DFT results

We ran GGA-PBE on Ti3Co3GeSi2 (P-62m, no. 189) and found that its cell length a is 6.046 Å, its lattice parameter c is 3.773 Å, its density is 6.245 g/cm^3, its average distance from each atom to its closest neighbor is 2.418 Å, its shortest Ge–X distance (X in the first shell) is 2.412 Å and its longest Ge bond length in the first coordination shell is 2.671 Å.
We ran GGA-PBEsol on Ti3MoSi4 (Pmmm, no. 47) (-0.75% biaxial strain in the (010) plane) and found that its cell length a is 3.466 Å, its b lattice parameter is 4.344 Å, its lattice parameter c is 7.456 Å, its density is 5.206 g/cm^3, its average distance from each atom to its closest neighbor is 2.541 Å and its shortest Si–X distance (X in the first shell) is 2.535 Å.